We ran RPBE on a silicon–lithium defect pair (Si(Ge)–Li(i)) in diamond-cubic germanium (at the measured lattice, charge +1, C2v symmetry, local vibrational mode: the 2nd highest of 6) and found that its harmonic frequency calculated in the 64-atom host supercell with one k-point is 391 1/cm.
We ran r²SCAN+rVV10 on a shorted capacitor of polar (Pca21) Hf0.5Zr0.5O2 (001) between O-ended RuO2(100) electrodes (8 cation planes thick, ordered alloy, rutile RuO2 strained to fit the film, abrupt single-domain model, polarization counted from cubic fluorite, with 1/2 O added for each outermost cation at its top interface, at the top electrode) (remark: this method missed its lab check; sensitive to spin; includes any change in the interface's bonding) and found that its switching-induced shift of the electron injection barrier (P away from minus toward the electrode) is 0.04 eV and its effective screening length λ_eff is 0.004 Å.
When CH3CC(ads) → CH2CC(ads) + H(ads) on CoSi2(110) with mixed Co/Si termination is calculated with RPBE//rev-vdW-DF2 (remark: not checked against measurements), the reaction energy with each species adsorbed separately is 0.42 eV.
When substitutional La at the Al site in an amorphous Al2O3 stack between TiN(001) electrodes with 5.2 extra O/nm² (6.3 Å from the electrode's outer plane at interface 1, in the amorphous Al2O3, at a site bonded to 6 O, 8.6×10¹³ per cm²) is calculated with HSE06 (remark: one site in one model; includes a wider rearrangement of the stack; a hybrid's energy for a metal is a doubtful reference; not checked against measurements), the formation energy at the electrode's Fermi level (against double hcp La and fcc Al) is 1.67 eV.
When Se-site-doped 2H-MoSe2 (P63/mmc) with an atomic ratio Sb/(Se + Sb) of 1% (3.2×10²⁰ cm⁻³) (bulk layered crystal, periodic array of neutral dopants, at the undoped r2SCAN+rVV10 lattice, no spin-orbit coupling) is calculated with LAK on r²SCAN+rVV10 geometries (remark: not checked against measurements), the ΔE_V on doping (host-core aligned) is 0.042 eV, the spectral weight retained by the valence band edge is 96 %, the projection of the VBM state onto Sb is 2.2 %, the CBM shift upon doping, with host-core alignment is 0.010 eV, the unfolded spectral weight of the conduction band minimum is 99 % and the Sb character at the bottom of the conduction band is 0.2 %.
When an O atom (of a hydroxyl; neighbours Zn at 1.96 Å (which has 4 O), Ga at 2.12 Å (5 O), In at 2.52 Å (6 O); H at 0.961 Å; 0.96 Å from the defect) at interstitial H (charge -1; as a hydroxyl; nearest metals Ga at 2.4 Å, Zn at 2.4 Å, Ga at 2.5 Å, Ga at 2.5 Å and In at 2.8 Å) in non-crystalline In–Ga–Zn oxide with [In]:[Ga]:[Zn] = 1:4:1 is calculated with HSE06 ΔSCF on r²SCAN geometries (remark: a learned potential made the glass; metals trap two of the electrons, and in HSE06 such forms are almost never as stable as charge +1; without the cell's charged background, about 0.2 eV higher per unit of positive charge), the XPS chemical shift ΔE_b of the O 1s level relative to its mean in the defect-free film is 0.37 eV.
We ran r²SCAN+rVV10 on adsorbed NH2 on 4H-SiC(000-1):H with every surface C site bearing one H (coverage 1.02 per nm², intact) (remark: at best metastable, as a reacted form is lower in r2SCAN+rVV10; a bond of the surface opens) and found that its length of the shortest adsorbate-to-surface N-Si bond is 1.76 Å and its largest change in N-H bond length on adsorption is -0.013 Å.
We ran r2SCAN on NiAl [Pm-3m] (under a constant hydrostatic pressure of 4 GPa, in shear on (110) along [001], other stresses relaxed, stress and strain counted from the hydrostatic state) and found that its stiffness of the softest long-wavelength acoustic mode at a shear strain of 14% is 18.6 GPa and its stiffness of the softest long-wavelength acoustic mode at a shear strain of 17.5% is 5.1 GPa.